Formula	Space group	Case	Theory	Largest single-site spin moment (m_max) [μ_B]
TiVO4	-	(010) film, about 8 Å thick ({100} on the underlying tetragonal axes), with Se for the outermost O	HSE06	0.840
TaTi₃CrC₅	R3m	Mn on the Cr site, 1 in 4	PBEsol	2.039
Cs₂PuO₂Cl₄ (cesium plutonyl chloride)	C2/m	(001) surface, 5.9 Å film	HSEsol	1.684
Sn₃V₂Se₁₀	C2/m	sheet, 2 layers	HSE12s	1.892